First-principles data

Mn$_{3}$Pb (space group Pm-3m, cubic) by SevenNet-0 (machine-learned potential) (remark: not the ground state) -> shear modulus (VRH average) 44.66 GPa, Hill-averaged Young's modulus 112.4 GPa, elastic stiffness constant C$_{11}$ 103.0 GPa, elastic stiffness constant C$_{12}$ 64.73 GPa, elastic stiffness constant C$_{44}$ 77.80 GPa, Poisson's ratio (Voigt–Reuss–Hill average) 0.258
NaLi$_{2}$AgI$_{4}$ (space group I-42m, tetragonal) by MACE-MPA-0 (machine-learned potential) -> shear modulus (VRH average) 2.73 GPa, Hill-averaged Young's modulus 7.72 GPa, elastic stiffness constant C$_{11}$ 16.73 GPa, elastic stiffness constant C$_{12}$ 13.51 GPa, elastic stiffness constant C$_{13}$ 14.24 GPa, elastic stiffness constant C$_{33}$ 17.88 GPa
Fe$_{2}$Al$_{3}$Ga (space group C2, monoclinic) by PBEsol -> shear modulus (VRH average) 90.00 GPa, Hill-averaged Young's modulus 226.8 GPa, highest Γ-point phonon frequency of the simulation cell 484.9 cm-1, formation energy referenced to the Fddd phases of FeAl$_{2}$ and FeGa$_{2}$ -9.081 meV per atom, Poisson's ratio (Voigt–Reuss–Hill average) 0.260, speed of sound (longitudinal, polycrystalline) 6.928 km/s
KRbPdH2 (space group Cmcm) by MACE-MPA-0 (machine-learned potential) -> shear modulus (VRH average) 6.48 GPa, Hill-averaged Young's modulus 17.38 GPa, highest Γ-point phonon frequency of the simulation cell 1688 cm-1, formation energy referenced to the I4/mmm phases of Rb$_{2}$PdH$_{2}$ and K$_{2}$PdH$_{2}$ 3.454 meV per atom, Poisson's ratio (Voigt–Reuss–Hill average) 0.342, speed of sound (longitudinal, polycrystalline) 2.816 km/s
Ca$_{8}$SnGeP$_{2}$ (space group I4/mmm, tetragonal) by MACE-MPA-0 (machine-learned potential) -> shear modulus (VRH average) 17.12 GPa, Hill-averaged Young's modulus 44.43 GPa, highest Γ-point phonon frequency of the simulation cell 190.9 cm-1, formation energy referenced to the P4/mmm phases of Ca$_{4}$GeP and Ca$_{4}$SnP 4.635 meV per atom, Poisson's ratio (Voigt–Reuss–Hill average) 0.298, speed of sound (longitudinal, polycrystalline) 4.733 km/s
In$_{2}$GeS (space group I-42d, tetragonal) by PET-MAD-S 1.6 (machine-learned potential) -> shear modulus (VRH average) 18.86 GPa, Hill-averaged Young's modulus 50.74 GPa, elastic stiffness constant C$_{11}$ 65.17 GPa, elastic stiffness constant C$_{12}$ 49.64 GPa, elastic stiffness constant C$_{13}$ 45.22 GPa, elastic stiffness constant C$_{33}$ 81.97 GPa
K2NbRuO6 (space group Fm-3m) by SevenNet-0 (machine-learned potential) -> shear modulus (VRH average) 87.46 GPa, Hill-averaged Young's modulus 223.9 GPa, elastic stiffness constant C$_{11}$ 315.4 GPa, elastic stiffness constant C$_{12}$ 96.66 GPa, elastic stiffness constant C$_{44}$ 75.28 GPa, Poisson's ratio (Voigt–Reuss–Hill average) 0.280
K$_{2}$Na$_{2}$MgZn$_{3}$P$_{4}$ (space group Fmm2, orthorhombic) by PBEsol -> shear modulus (VRH average) 21.02 GPa, Hill-averaged Young's modulus 51.73 GPa, highest Γ-point phonon frequency of the simulation cell 338.5 cm-1, formation energy referenced to the P4mm phases of KNaMg$_{2}$P$_{2}$ and KNaZn$_{2}$P$_{2}$ 0.345 meV per atom, Poisson's ratio (Voigt–Reuss–Hill average) 0.230, speed of sound (longitudinal, polycrystalline) 4.422 km/s
MoW$_{3}$Se$_{12}$ (space group R-3, rhombohedral) by PBEsol -> shear modulus (VRH average) 61.15 GPa, Hill-averaged Young's modulus 149.9 GPa, highest Γ-point phonon frequency of the simulation cell 272.1 cm-1, formation energy referenced to the Im-3 phases of WSe$_{3}$ and MoSe$_{3}$ 0.212 meV per atom, Poisson's ratio (Voigt–Reuss–Hill average) 0.226, speed of sound (longitudinal, polycrystalline) 4.742 km/s
Ag$_{2}$ZnPbS$_{4}$ (space group I-4, tetragonal) by PBEsol -> shear modulus (VRH average) 16.68 GPa, Hill-averaged Young's modulus 45.98 GPa, elastic stiffness constant C$_{11}$ 76.67 GPa, elastic stiffness constant C$_{12}$ 58.54 GPa, elastic stiffness constant C$_{13}$ 55.80 GPa, elastic stiffness constant C$_{33}$ 73.52 GPa
Ba$_{2}$ZrGeO$_{6}$ (space group P4/mmm, tetragonal) by rigid-ion Morse (force field) -> shear modulus (VRH average) 107.1 GPa, Hill-averaged Young's modulus 268.5 GPa, elastic stiffness constant C$_{11}$ 317.0 GPa, elastic stiffness constant C$_{12}$ 102.1 GPa, elastic stiffness constant C$_{13}$ 115.6 GPa, elastic stiffness constant C$_{33}$ 339.7 GPa
CsGaAsH (space group P3m1, trigonal) by PET-OMat-S (machine-learned potential) -> shear modulus (VRH average) 17.08 GPa, Hill-averaged Young's modulus 42.71 GPa, elastic stiffness constant C$_{11}$ 62.34 GPa, elastic stiffness constant C$_{12}$ 14.74 GPa, elastic stiffness constant C$_{13}$ 17.21 GPa, elastic stiffness constant C$_{33}$ 38.95 GPa
Li$_{2}$Cu$_{2}$SeTe (space group P-6m2, hexagonal) by PBEsol -> shear modulus (VRH average) 15.47 GPa, Hill-averaged Young's modulus 41.73 GPa, elastic stiffness constant C$_{11}$ 126.2 GPa, elastic stiffness constant C$_{12}$ 85.69 GPa, elastic stiffness constant C$_{13}$ 21.54 GPa, elastic stiffness constant C$_{33}$ 33.10 GPa
SrMg$_{2}$TeO$_{6}$ (space group R-3, rhombohedral) by MACE-MPA-0+D3(BJ) (machine-learned potential) -> shear modulus (VRH average) 71.61 GPa, Hill-averaged Young's modulus 182.0 GPa, elastic stiffness constant C$_{11}$ 237.5 GPa, elastic stiffness constant C$_{12}$ 88.71 GPa, elastic stiffness constant C$_{13}$ 71.53 GPa, elastic stiffness constant C$_{33}$ 252.6 GPa
Nb4MoAl (space group P4/mmm) by PET-MAD-S 1.6 (machine-learned potential) -> shear modulus (VRH average) 44.04 GPa, Hill-averaged Young's modulus 120.2 GPa, elastic stiffness constant C$_{11}$ 195.7 GPa, elastic stiffness constant C$_{12}$ 125.0 GPa, elastic stiffness constant C$_{13}$ 118.9 GPa, elastic stiffness constant C$_{33}$ 212.2 GPa
Pd$_{5}$PtAg$_{2}$ (space group Immm, orthorhombic) by PET-MAD-S 1.6 (machine-learned potential) -> shear modulus (VRH average) 50.88 GPa, Hill-averaged Young's modulus 138.0 GPa, highest Γ-point phonon frequency of the simulation cell 219.6 cm-1, formation energy referenced to the Cmmm phases of Pd$_{3}$Ag and Pt$_{3}$Ag -24.07 meV per atom, Poisson's ratio (Voigt–Reuss–Hill average) 0.356, speed of sound (longitudinal, polycrystalline) 4.242 km/s
Hg$_{3}$S$_{2}$Te (space group P6$_{3}$mc, hexagonal) by PBEsol -> shear modulus (VRH average) 13.62 GPa, Hill-averaged Young's modulus 37.53 GPa, elastic stiffness constant C$_{11}$ 69.71 GPa, elastic stiffness constant C$_{12}$ 44.47 GPa, elastic stiffness constant C$_{13}$ 36.77 GPa, elastic stiffness constant C$_{33}$ 84.48 GPa
Ba$_{2}$Ag$_{2}$Cd$_{2}$S$_{5}$ (space group C2/m, monoclinic) by PET-OMAD-S+D3(BJ) (machine-learned potential) -> shear modulus (VRH average) 21.44 GPa, Hill-averaged Young's modulus 56.60 GPa, highest Γ-point phonon frequency of the simulation cell 313.3 cm-1, Poisson's ratio (Voigt–Reuss–Hill average) 0.320, speed of sound (longitudinal, polycrystalline) 3.696 km/s, shear sound speed (polycrystalline) 1.902 km/s
SrZnP (space group C2/m, monoclinic) by PET-OMat-S (machine-learned potential) -> shear modulus (VRH average) 23.34 GPa, Hill-averaged Young's modulus 60.18 GPa, Poisson's ratio (Voigt–Reuss–Hill average) 0.289, speed of sound (longitudinal, polycrystalline) 4.319 km/s, shear sound speed (polycrystalline) 2.352 km/s, elastic Debye temperature θ$_{D}$ 270.3 K
Mg$_{3}$Hg$_{2}$ZnSe$_{6}$ (space group P3m1, trigonal) by PET-MAD-S 1.6 (machine-learned potential) -> shear modulus (VRH average) 17.20 GPa, Hill-averaged Young's modulus 46.14 GPa, elastic stiffness constant C$_{11}$ 74.53 GPa, elastic stiffness constant C$_{12}$ 36.00 GPa, elastic stiffness constant C$_{13}$ 32.26 GPa, elastic stiffness constant C$_{33}$ 85.61 GPa
CsNaZnO2 (space group C2/c) by SevenNet-0 (machine-learned potential) -> shear modulus (VRH average) 20.23 GPa, Hill-averaged Young's modulus 53.45 GPa, Poisson's ratio (Voigt–Reuss–Hill average) 0.321, speed of sound (longitudinal, polycrystalline) 3.982 km/s, shear sound speed (polycrystalline) 2.045 km/s, elastic Debye temperature θ$_{D}$ 263.2 K
Mo2W7 (space group P-3m1) by EAM (force field) -> shear modulus (VRH average) 150.2 GPa, Hill-averaged Young's modulus 385.4 GPa, elastic stiffness constant C$_{11}$ 494.9 GPa, elastic stiffness constant C$_{12}$ 195.8 GPa, elastic stiffness constant C$_{13}$ 197.3 GPa, elastic stiffness constant C$_{33}$ 496.4 GPa
NaCdBi (space group F-43m, cubic) by PBEsol -> shear modulus (VRH average) 14.24 GPa, Hill-averaged Young's modulus 37.20 GPa, elastic stiffness constant C$_{11}$ 49.31 GPa, elastic stiffness constant C$_{12}$ 23.20 GPa, elastic stiffness constant C$_{44}$ 15.10 GPa, Poisson's ratio (Voigt–Reuss–Hill average) 0.306
Ba$_{2}$ZnGe (space group R3m, rhombohedral) by PBEsol -> shear modulus (VRH average) 10.61 GPa, Hill-averaged Young's modulus 27.25 GPa, elastic stiffness constant C$_{11}$ 61.48 GPa, elastic stiffness constant C$_{12}$ 12.66 GPa, elastic stiffness constant C$_{13}$ 4.84 GPa, elastic stiffness constant C$_{33}$ 32.79 GPa
Ta$_{2}$V$_{4}$N$_{3}$ (space group C2/m, monoclinic) by PET-OMat-S (machine-learned potential) -> shear modulus (VRH average) 96.33 GPa, Hill-averaged Young's modulus 256.8 GPa, highest Γ-point phonon frequency of the simulation cell 694.8 cm-1, formation energy referenced to the P-31m phases of Ta$_{2}$N and V$_{2}$N 51.70 meV per atom, Poisson's ratio (Voigt–Reuss–Hill average) 0.333, speed of sound (longitudinal, polycrystalline) 6.312 km/s
YGaSe$_{3}$ (space group R3m, rhombohedral) by rev-vdW-DF2 -> shear modulus (VRH average) 21.85 GPa, Hill-averaged Young's modulus 54.39 GPa, elastic stiffness constant C$_{11}$ 84.05 GPa, elastic stiffness constant C$_{12}$ 25.13 GPa, elastic stiffness constant C$_{13}$ 15.93 GPa
Al$_{3}$NP$_{2}$ (space group P6$_{3}$mc, hexagonal) by PET-OMAD-S (machine-learned potential) -> shear modulus (VRH average) 43.03 GPa, Hill-averaged Young's modulus 112.7 GPa, elastic stiffness constant C$_{11}$ 145.3 GPa, elastic stiffness constant C$_{12}$ 67.95 GPa, elastic stiffness constant C$_{13}$ 65.80 GPa, elastic stiffness constant C$_{33}$ 206.9 GPa
Ga$_{2}$AlB$_{3}$N$_{2}$P$_{4}$ (space group Cm, monoclinic) by PET-MAD-S 1.6 (machine-learned potential) -> shear modulus (VRH average) 89.41 GPa, Hill-averaged Young's modulus 220.7 GPa, Poisson's ratio (Voigt–Reuss–Hill average) 0.234, speed of sound (longitudinal, polycrystalline) 8.328 km/s, shear sound speed (polycrystalline) 4.907 km/s, elastic Debye temperature θ$_{D}$ 687.3 K
In$_{2}$GaN$_{2}$As (space group P3m1, trigonal) by MACE-MPA-0 (machine-learned potential) -> shear modulus (VRH average) 33.76 GPa, Hill-averaged Young's modulus 89.69 GPa, elastic stiffness constant C$_{11}$ 147.9 GPa, elastic stiffness constant C$_{12}$ 63.87 GPa, elastic stiffness constant C$_{13}$ 55.24 GPa, elastic stiffness constant C$_{33}$ 140.7 GPa
Sr$_{2}$AgGa (space group Fm-3m, cubic) by MACE-MPA-0 (machine-learned potential) -> shear modulus (VRH average) 18.35 GPa, Hill-averaged Young's modulus 44.99 GPa, elastic stiffness constant C$_{11}$ 45.81 GPa, elastic stiffness constant C$_{12}$ 18.13 GPa, elastic stiffness constant C$_{44}$ 22.16 GPa, Poisson's ratio (Voigt–Reuss–Hill average) 0.226
ZnPSeS2 (space group P-1) by rVV10 -> shear modulus (VRH average) 14.89 GPa, Hill-averaged Young's modulus 38.89 GPa, highest Γ-point phonon frequency of the simulation cell 522.0 cm-1, formation energy referenced to the R-3 phases of ZnPS$_{3}$ and ZnPSe$_{3}$ 3.059 meV per atom, Poisson's ratio (Voigt–Reuss–Hill average) 0.306
TiAg2 (space group P4/nmm) by HSE06 -> shear modulus (VRH average) 41.08 GPa, Hill-averaged Young's modulus 108.2 GPa, elastic stiffness constant C$_{11}$ 201.4 GPa, elastic stiffness constant C$_{12}$ 29.65 GPa, elastic stiffness constant C$_{13}$ 75.27 GPa, elastic stiffness constant C$_{33}$ 127.2 GPa